DFT results

InNi$_{2}$PdSb (space group P3m1), at 7.5 GPa by mBEEF -> volume per atom 15.3 A^3/atom